According to r²SCAN ΔSCF, a Zn atom (neighbours O at 1.85, 1.89 and 1.93 Å; nearest metal Ga at 3.00 Å; 3.32 Å from the defect) at an O vacancy (charge +2; the missing O was bonded to 1 Ga and 2 Zn; nearest metals Zn at 1.9 Å, Ga at 2.1 Å, Zn at 2.6 Å, Zn at 2.8 Å and Zn at 3.3 Å) in amorphous form of InGaZnO4 (remark: not checked against measurements; a learned potential made the glass; without the cell's charged background, about 0.2 eV higher per unit of positive charge) has a Zn 2p core-level binding energy shift relative to the Zn average in the defect-free film of 0.36 eV.